Computed values

NH$_2$/NH-terminated amorphous Si$_3$N$_4$ (4.3 NH$_2$/nm², 4.3 NH/nm²), tetraisopropoxohafnium adsorbed on a full inhibitor layer of acetic acid (bound by AcOH + NH2* → C2H3O2* + NH3; 4.3 per nm²), less one molecule per cell,, 1.16 nm² cell | transition-state theory on ωB97M-V//r2SCAN+rVV10 (remark: not checked against measurements; crowded by its periodic images; one patch of a glass that a learned potential made; the slab has a lower form; with estimated vibrations) | Arrhenius desorption activation energy of the intact molecule at 250 °C: 1.49 eV | log10 of the rate coefficient for molecular desorption in s⁻¹ at 150 °C: 5.5 | log10 of the rate coefficient for molecular desorption in s⁻¹ at 250 °C: 8.9 | log10 of the rate coefficient for molecular desorption in s⁻¹ at 350 °C: 11.2
amorphous oxide with a metal composition of In:Ga:Zn = 4:2:3, Zn atom (neighbours O at 1.96, 1.96 and 1.98 Å; H at 1.65 Å; nearest metal Ga at 3.03 Å; 1.65 Å from the defect) at an O vacancy holding one H (charge -1; as H on metal; the missing O was bonded to 1 In, 1 Ga and 1 Zn; nearest metals Ga at 1.4 Å, In at 1.8 Å, Zn at 2.2 Å, In at 3.2 Å and Zn at 3.3 Å) | LAK on r2SCAN geometries (remark: such values missed their lab check; a learned potential made the glass; it may ionize in a larger cell; metals trap two of the electrons, and in HSE06 such forms are almost never as stable as charge +1) | electric quadrupole interaction constant C_Q(⁶⁷Zn): 17.3 MHz | η$_Q$: 0.54
gaseous SiH3CH2CH3 | ωB97X-D3(BJ) | net dipole moment: 0.87 D
the reaction CCN* → C2* + N* on Al/Ir-terminated IrAl(110) | harmonic transition-state theory on r2SCAN+rVV10//rev-vdW-DF2 (remark: the same calculation in rev-vdW-DF2 missed its lab check on barriers) | log10 of the forward rate coefficient in s⁻¹ at 200 °C: -8.0 | log10 of the forward rate coefficient in s⁻¹ at 300 °C: -4.6 | log10 of the forward rate coefficient in s⁻¹ at 400 °C: -2.1 | log10 of the reverse rate constant in s⁻¹ at 300 °C, per site at unit coverages: -8.0
ZrO$_2$ (polar orthorhombic, Pca2_1) co-doped with La on 3.12% and Y on 3.12% of cation sites, with charge-compensating vacancies on 1.56% of the O sublattice, stress-free, one quasi-random Zr30LaYO63 cell, uniform polarization reversal with oxygen crossing the cation planes, through Pbcm | HSE06 on r2SCAN+rVV10 geometries | calculated E$_g$ (at the transition state): 4.8 eV
amorphous InGaZnO$_4$ cooled from the melt at 270 K/ps, O atom (neighbours Ga at 1.84 Å (which has 4 O), In at 2.05 Å (4 O), In at 2.20 Å (6 O)), defect-free, quenched sample 2, 1 eV broadening, energy scale calibrated to ZnO's measured peak | r2SCAN with a full core hole (remark: such values missed their lab check; a learned potential made the glass) | O K-edge absorption onset at a cross section of 0.25 Mb: 531.82 eV | spectral centroid E$_c$ of the oxygen K-edge absorption in the range 528 to 548 eV: 538.34 eV | O K-edge XANES peak energy (peak 1 of 3): 534.5 eV | O K-edge XAS peak position (peak 2 of 3): 538.4 eV | O K-edge absorption peak energy (3rd of 3 peaks): 545.9 eV
amorphous Al$_2$O$_3$ with 7.2 OH/nm², HfCl4 adsorbed on a full inhibitor layer of bis(dimethylamino)dimethylsilane (bound by SiMe2(NMe2)2 + H* → SiC4H12N* + C2H7N; 1.8 per nm²), 1.11 nm² cell | optB88-vdW//r2SCAN+rVV10 (remark: not checked against measurements; includes a rearrangement of the surface; one patch of a glass that a learned potential made; the slab has a lower form) | molecular adsorption energy (negative if bound): -1.27 eV
an isolated pair of neutral B and Tl atoms, lowest electronic state found, classical scattering by the repulsive part of the potential, by centre-of-mass energy | scalar-relativistic MP2 (remark: not checked against measurements) | momentum-transport cross section for collisions at 100 eV: 2.82 Å² | momentum-transport cross section for collisions at 300 eV: 1.63 Å² | momentum-transport cross section for collisions at 1000 eV: 0.789 Å² | momentum-transport cross section for collisions at 3000 eV: 0.355 Å²
the gas-phase dissociation ZnEt(iPr)⁺ → ZnEt⁺ + iPr | ωB97M-V//ωB97X-D3(BJ) (remark: not checked against measurements) | E$_{diss}$ at 0 K: 1.70 eV
titanium palladium silicide (TiPdSi) (No. 62), r2SCAN structure, axes b < a < c | r2SCAN + Boltzmann transport with a constant mean free path (remark: not checked against measurements) | three-axis average of the transverse orbital MR at a field-mean free path product of 100 T nm: 4.4 % | three-axis average of the transverse orbital MR at a field-mean free path product of 1000 T nm: 170 % | longitudinal orbital magnetoresistance Δρ/ρ at Bℓ = 100 T nm, averaged over three axes: 0.81 % | longitudinal orbital magnetoresistance Δρ/ρ at Bℓ = 1000 T nm, averaged over three axes: 16 %
rearranged F-containing amorphous HfO$_2$ after adsorption of 6.7 HF/nm², 1.20 nm² cell | r2SCAN+rVV10 (remark: a rebuilt layer, which a real surface needn't reach; from a provisional projection; one patch of a glass that a learned potential made) | avg. ICOHP (O–Hf back bonds, intact), before modification, surface O binding 1 added H: -4.92 eV | average O-Hf back-bond ICOHP after surface modification (unbroken bonds, surface O with 1 added H): -4.71 eV
CH$_3$F adsorbed on the Al/Rh-terminated RhAl(110) surface | detailed balance with unit sticking on optB88-vdW//rev-vdW-DF2 (remark: the same calculation in rev-vdW-DF2 missed its lab check on binding energies) | log10 k$_{des}$ (s⁻¹) at 200 °C: 11.8 | log10 k$_{des}$ (s⁻¹) at 300 °C: 12.1 | log10 k$_{des}$ (s⁻¹) at 400 °C: 12.4
α-quartz silicon dioxide (No. 154), B-on-Si substitution adjacent to Cu at an interstitial site, charge 0, C1 symmetry, local vibrational mode: the highest of 4, mostly of atoms other than the defect's B, in a phonon gap | DFT (r2SCAN) | fraction of the mode's kinetic energy on one O atom 1.51 Å from the defect B atom: 0.35 | fraction of the mode's kinetic energy on one O atom 1.54 Å from the defect B atom: 0.19 | mode kinetic energy fraction on the top contributor of 3 nearby Si atoms: 0.13 | mode kinetic energy fraction on the 2nd-largest contributor of 3 nearby Si atoms: 0.07 | fraction of the mode's kinetic energy on one O atom 1.43 Å from the defect B atom: 0.07 | fraction of the mode's kinetic energy on one O atom 1.42 Å from the defect B atom: 0.05
SiCl on Si-terminated NbSi$_2$(10-12) | rev-vdW-DF2 | Bader charge on the adsorbate (net): -0.30 e | work function shift on adsorption at 1 adsorbate per 1.53 nm²: 0.09 eV | highest unscaled harmonic adsorbate frequency ω$_{max}$: 517 cm⁻¹
amorphous oxide with a metal composition of In:Ga:Zn = 1:1:4, O atom (bonded to 1 In and 2 Zn; 2.98 Å from the defect) at interstitial H (charge +1; as a hydroxyl; nearest metals Zn at 2.5 Å, Zn at 2.5 Å, Zn at 2.6 Å, Zn at 2.7 Å and Ga at 3.2 Å) | HSE06 on r2SCAN geometries (remark: such values missed their lab check; a learned potential made the glass) | ¹⁷O C_Q: -3.48 MHz
HfCuGa (P63/mmc), r2SCAN structure | LAK + Boltzmann transport with a constant relaxation time (remark: the same calculation in r2SCAN missed its lab check on Hall coefficients for a constant mean free path; the lattice has imaginary phonons at 295 K in one or more functionals) | ordinary Hall coefficient R$_0$ at 295 K in a weak field parallel to a (negative for electron-like carriers): 0.310 ×10⁻¹⁰ m³/C | ordinary Hall coefficient R$_0$ in the low-field limit (T = 295 K, H ∥ c, negative for electrons): 4.99 ×10⁻¹⁰ m³/C | ordinary Hall coefficient R$_0$ in the weak-field limit at 295 K, averaged over directions (negative for electron-like carriers): 1.87 ×10⁻¹⁰ m³/C
bare (111)-oriented gold surface, ordered monolayer of the phosphonic acid C6H7O3P (R-PO(OH)2 → RPO3H* + ½ H2, R = phenyl), 4.58 molecules per nm², 2 per cell | optB88-vdW on rev-vdW-DF2 geometries (remark: not checked against measurements; noisy by about 0.05 eV; without the herringbone reconstruction) | φ (uncoated substrate): 5.50 eV
peroxide O-O dimer (self-trapped holes, defect charge +2) in amorphous Ga-Zn-O (1:5 Ga:Zn), on atoms within a few Å of an O site at the top of the valence band, originally bonded to Zn at 1.91 Å, Zn at 1.92 Å, Zn at 2.06 Å, Zn at 2.08 Å, Fermi level at the conduction band minimum, against the perfect film | DFT (r2SCAN) (remark: a learned potential made the glass; not checked against measurements, and a related check on crystals missed; one site in one model; the holes would rather be in the valence band) | formation energy at charge +2: 3.70 eV
gas-phase protolysis Ir(C2H4)2Cp + HCl → Ir(C2H4)2Cl + CpH | ωB97M-V on a saddle from the learned potential OrbMol-v2 (remark: not checked against measurements; DFT didn't confirm this saddle) | E$_{el}$(TS) − ΣE_el(isolated reactants) for the singlet path: 111.5 kJ mol⁻¹
slab model of the monoclinic ZrO$_2$ (-111) surface (P21/c, free-standing, 8 cation layers), with 4 H2O taken up on each face per 44 Å² cell | r2SCAN+rVV10 (remark: not checked against measurements; some molecules are loosely bound and turn easily; sensitive to the arrangement of H) | average bond length of 3-fold coordinated O at the surface with the higher vacuum level: 2.14 Å | average Bader charge of O bonded to 3 cations at the surface with the higher vacuum level: -1.32 e | average bond length of 4-fold coordinated O at the surface with the higher vacuum level: 2.19 Å | average Bader charge of O bonded to 4 cations at the surface with the higher vacuum level: -1.36 e | average bond distance d$_{avg}$ on the higher-vacuum-level face for OH coordinated by 1 cation: 2.17 Å | mean QTAIM charge of OH bonded to 1 cation at the surface with the higher vacuum energy level: -0.70 e
gaseous Mo(NtBu)2Me⁺, singlet, cation of: bis(tert-butylimido)(methyl)molybdenum | ωB97X-D3(BJ) | zero-point energy E$_{ZP}$: 7.951 eV
the Σ53 (720)[001] symmetric tilt grain boundary in fcc Rh | RPBE (remark: not checked against measurements) | work of separation, W$_{sep}$: 3.05 J/m2
electron-impact ion-pair formation from gas-phase SiH$_2$(OSiH$_3$) yielding SiH$_2$⁻ and rearranged SiH$_3$O⁺ | ωB97M-V//ωB97X-D3(BJ) (remark: not checked against measurements) | thermodynamic threshold energy at 0 K: 9.48 eV
reaction Ni(Cp)* → Ni* + (Cp)* on Al/Ni-terminated NiAl(110) | rev-vdW-DF2 (remark: this method puts whole depositions too far uphill) | ΔE$_r$ (each adsorbed species calculated separately): 1.39 eV